Calculated properties

Calculations on Au_Mn in orthorhombic MnAl6 (#63) (1 in 4) with HSE06 yield an electronic density of states near the Fermi level (within about 0.4 eV) of 0.250 states/eV per atom.

With LDA, we obtain for monoclinic Sr4O3F2(0 1 0) (#12) (5.4 Å film) an ionization energy of 2.91 eV.

With PBEsol, we obtain for Sc2PdSi2 (P4/mbm) a bulk elastic modulus of 129 GPa.

Calculations on tetragonal NbCu2(1 0 0) (#139) (8.1 Å film) with vdW-DF3-opt2 (remark: doubtful: it includes the strain energy of another functional's geometry) yield a surface energy per unit area of 2.32 J m-2.